According to r2SCAN, Rb3CrS4 (P-421c) has a net spin moment of 0.00 Bohr magnetons per atom.
According to HSE06, chalcopyrite AgGaSe2 (I-42d) has a net spin moment of 0.00 Bohr magnetons per atom.